KLiSO4 (F-43m) / PBEsol (remark: doubtful) / hole effective mass (harmonic mean over directions): 2.563 mₑ
KAgBr₂ (P4/nmm) / r²SCAN (remark: doubtful) / hole effective mass (harmonic mean over directions): 1.061 mₑ
Na4Br3I (Pm-3m) / r2SCAN+SOC / hole effective mass (harmonic mean over directions): 0.923 mₑ
ordered Mg₀.₂Cd₀.₈Te (I-4m2) / r²SCAN / hole effective mass (harmonic mean over directions): 0.266 mₑ / polycrystalline shear modulus in the Voigt-Reuss-Hill approximation: 14.00 GPa / E_Hill: 37.62 GPa / elastic tensor component C11: 62.95 GPa / elastic tensor component C12: 23.38 GPa
Fr₂AgSbBr₂Cl₄ (I4/mmm) / TM / hole effective mass (harmonic mean over directions): 0.339 mₑ
La₂YScO₈ (Cm) / PBEsol / hole effective mass (harmonic mean over directions): 1.877 mₑ / polycrystalline shear modulus in the Voigt-Reuss-Hill approximation: 53.27 GPa / E_Hill: 142.2 GPa / highest Γ-point phonon frequency of the simulation cell: 867.4 1/cm / alloy formation enthalpy from the Cm parent compounds LaYO₄ and LaScO₄: 3.232 meV atom⁻¹ / Poisson's ratio (Hill): 0.334
LiLaTe₂ (R-3m) / PBEsol / hole effective mass (harmonic mean over directions): 0.604 mₑ / polycrystalline shear modulus in the Voigt-Reuss-Hill approximation: 16.63 GPa / E_Hill: 42.73 GPa / elastic tensor component C11: 61.62 GPa / elastic tensor component C12: 21.60 GPa
LaSbO₄ (Cmmm) / mBJ / hole effective mass (harmonic mean over directions): 1.248 mₑ
CdInAlTe₄ (I-4) / HLE17 / hole effective mass (harmonic mean over directions): 0.411 mₑ
PdPbCl₆ (R-3m) / r²SCAN (remark: doubtful) / hole effective mass (harmonic mean over directions): 3.825 mₑ
NaSr2AgCl6 (R3) / PBEsol (remark: doubtful) / hole effective mass (harmonic mean over directions): 4.831 mₑ
Cs2NaLiMn2Te4 (C222) / r²SCAN (remark: not the ground state) / hole effective mass (harmonic mean over directions): 0.625 mₑ / highest Γ-point phonon frequency of the simulation cell: 331.4 1/cm / maximum spin magnetic moment on a single atom: 4.603 Bohr magnetons / alloy formation enthalpy from the I-4m2 parent compounds CsLiMnTe₂ and CsNaMnTe₂: -2.943 meV atom⁻¹
AsPO₄ (Cmcm) / PBEsol+D3 (remark: doubtful) / hole effective mass (harmonic mean over directions): 0.682 mₑ
Cs3In2I5 (C2/m) / PBEsol / hole effective mass (harmonic mean over directions): 1.764 mₑ / polycrystalline shear modulus in the Voigt-Reuss-Hill approximation: 4.91 GPa / E_Hill: 13.03 GPa / Poisson's ratio (Hill): 0.326 / vL (polycrystal): 2.094 km/s
Pb₃CdTeS₃ (Pmmm) / HSE06 / hole effective mass (harmonic mean over directions): 0.099 mₑ
PbSi7C8 (P-4m2) / TASK / hole effective mass (harmonic mean over directions): 0.827 mₑ
YAgOSe (P4/nmm) / rMS-RPBEl / hole effective mass (harmonic mean over directions): 0.490 mₑ
Sr₄CdS₅ (I4/mmm) / r2SCAN+D4 / hole effective mass (harmonic mean over directions): 0.703 mₑ
Al₂Cu₂S₂TeSe (Cm) / GAM / hole effective mass (harmonic mean over directions): 0.365 mₑ
Cd₃Be₂S₄Se (R3m) / SG4 / hole effective mass (harmonic mean over directions): 0.344 mₑ
In₂Si₂S₃O₃ (P1) / PBEsol / hole effective mass (harmonic mean over directions): 0.939 mₑ / polycrystalline shear modulus in the Voigt-Reuss-Hill approximation: 36.14 GPa / E_Hill: 93.20 GPa / Poisson's ratio (Hill): 0.289 / vL (polycrystal): 5.404 km/s
KNaZn₂As₂ (P-3m1) / PBEsol / hole effective mass (harmonic mean over directions): 0.087 mₑ / polycrystalline shear modulus in the Voigt-Reuss-Hill approximation: 25.66 GPa / E_Hill: 62.72 GPa / elastic tensor component C11: 120.5 GPa / elastic tensor component C12: 37.81 GPa
Ba2AsPS6 (R3) / r2SCAN+D3(BJ) / hole effective mass (harmonic mean over directions): 0.615 mₑ
Mg2SnGeP4 (I-4) / PBEsol / hole effective mass (harmonic mean over directions): 0.292 mₑ / polycrystalline shear modulus in the Voigt-Reuss-Hill approximation: 28.16 GPa / E_Hill: 73.79 GPa / highest Γ-point phonon frequency of the simulation cell: 375.1 1/cm / alloy formation enthalpy from the I-42d parent compounds MgGeP₂ and MgSnP₂: 3.898 meV atom⁻¹ / Poisson's ratio (Hill): 0.310